Calculations on a neutral vanadium monovacancy (next to 4 Al, 2 Co and 8 V) in V$_{2}$CoAl (space group #139) (supercell of 32 atoms) with DFT (r2SCAN) (remark: doubtful) yield a DOS near E$_{F}$ (about ±0.4 eV) of 0.742 states/eV per atom, a spin polarization P close to the Fermi level of 7.26 %, a total magnetization of the cell of 7.555 Bohr magnetons and a maximum spin magnetic moment on a single atom of 1.000 Bohr magnetons.
With DFT (PBEsol), we obtain for a neutral Ga monovacancy (site 1 of 3) in InGa$_{3}$Al$_{3}$Sb$_{7}$ (space group #44) (supercell of 28 atoms) a calculated largest gap near E$_{F}$ of 0.204 eV and a calculated highest occupied to lowest unoccupied eigenvalue gap of 0.000 eV.
With DFT (r2SCAN), we obtain for Na on the Ca site (next to 4 Au and 3 Pt) in Ca$_{2}$PtAu (space group #38) (1/12 substitution) a ΔE$_{sub}$ of 1.26 eV.
With PBEsol+DMFT, we obtain for Ta$_{2}$Nb$_{3}$Fe (space group #8) a largest screened d-shell local moment in the paramagnetic phase of 0.383 Bohr magnetons, a maximum instantaneous local moment of a d shell of 1.861 Bohr magnetons and a quasiparticle mass enhancement of 1.213.
Calculations on the (100) surface of Nb2WSi2 (space group P4/mbm) (6.6 Å film) with MS-PBEl (remark: doubtful: it includes the strain energy of another functional's geometry) yield a surface energy per unit area of 2.46 J/m^2.
Calculations on the Sr$_{2}$CdSb$_{2}$(100) surface (space group #36) (slab thickness = 9.5 Å) with HISS yield a calculated min. direct gap of 1.180 eV.
With r2SCAN+rVV10, we obtain for Zr$_{2}$Ni$_{2}$Ag (space group #127) an average volume per atom of 16.3 Å³/atom.
With DFT (PBEsol), we obtain for La substituting for Ca in Ca2Pd4Ge3Si (space group C222) (1 in 6) a ΔE$_{sub}$ of -0.84 eV.
Calculations on the (110) surface of Pd8Si2S (space group C2/m) (7.6 Å film) with DFT (r2SCAN) (remark: doubtful: the cells may differ in a second way, such as a distortion that only some of them made, so their differences needn't come from the stated change) yield an average distance from each atom to its closest neighbor of 2.364 Å, a height difference between the highest and lowest nuclei in the film of 6.326 Å and a minimum nearest-neighbour distance of 2.306 Å.
With r2SCAN+SOC, we obtain for BaFe4Sb12 (space group Im-3) a DOS near E$_{F}$ (about ±0.4 eV) of 0.443 states/eV per atom, a maximum spin magnetic moment on a single atom of 0.826 Bohr magnetons and a maximum on-site orbital magnetic moment (absolute value) of 0.050 Bohr magnetons.
Calculations on Cd on the Ni site in ilmenite NiTiO$_{3}$ (space group #148) (1/8 substitution) with DFT (r2SCAN) (remark: not the ground state) yield a ΔE$_{sub}$ of 0.14 eV.
With hybrid DFT (HSE06), we obtain for the (0001) surface of Cr3N2 (space group R-3c) (9.4 Å film) a vacuum work function of 5.70 eV.
Calculations on the (11-20) surface of MgAcReO6 (space group P312) (5.2 Å film) with revTPSS yield an electron affinity of 4.46 eV.
With optB86b-vdW, we obtain for Hf substituting for Zr in ZrVB4 (space group P6/mmm) (1 in 4) a DOS near E$_{F}$ (about ±0.4 eV) of 0.347 states/eV per atom.
With DFT (r2SCAN), we obtain for S on the O site in Ba$_{2}$OsBiO$_{6}$ (space group #148) (1/18 substitution) (remark: not the ground state) a maximum spin magnetic moment on a single atom of 1.609 Bohr magnetons.
With rSCAN, we obtain for Ni$_{4}$CuIn (space group #216) (remark: not the ground state; doubtful) a DOS near E$_{F}$ (about ±0.4 eV) of 0.929 states/eV per atom.
Calculations on Ir on the Ta site in wolframite-type ScTaO$_{4}$ (12.5% Ir substitution) with DFT (r2SCAN) yield a total magnetization of the cell of 2 Bohr magnetons and a maximum spin magnetic moment on a single atom of 0.931 Bohr magnetons.
With hybrid DFT (HSE06), we obtain for the (11-20) surface of LaPdAs (space group P63/mmc) (4.4 Å film) (remark: doubtful: this k-mesh is coarse for a metal) an ionization potential of 4.29 eV.
Calculations on a neutral Ti monovacancy in Sr$_{4}$TaTi$_{3}$O$_{12}$ (space group #229) (40-atom host supercell, chemical potentials taken from the elemental phases) with hybrid DFT (HSE06) (remark: doubtful: it includes the strain energy of another functional's geometry) yield a defect formation energy of 11.66 eV.
Calculations on the V$_{4}$Mo$_{5}$(110) surface (space group #139) (slab thickness = 19.4 Å) with DFT (r2SCAN) yield a surface energy per unit area of 2.85 J/m^2.
With hybrid DFT (HSE06), we obtain for the Hf$_{3}$Mo$_{2}$Pd(010) surface (space group #65) (slab thickness = 20.6 Å) a DOS near E$_{F}$ (about ±0.2 eV) of 0.722 states/eV per atom.
With SOGGA, we obtain for the neutral Ga self-interstitial in InGa$_{3}$Al$_{2}$P$_{6}$ (space group #21) (supercell of 24 atoms) a calculated highest occupied to lowest unoccupied eigenvalue gap of 0.000 eV.
Calculations on a neutral Mg monovacancy (site 1 of 2) in ordered Mg$_{0.5}$Zn$_{0.5}$O (space group #26) (supercell of 32 atoms) with r2SCAN+rVV10 yield a total magnetization of the cell of 2 Bohr magnetons and a maximum spin magnetic moment on a single atom of 0.469 Bohr magnetons.
With WC, we obtain for the In$_{2}$Ti$_{2}$O$_{7}$(110) surface (space group #12) (slab thickness = 15.6 Å) an ionization potential of 6.95 eV.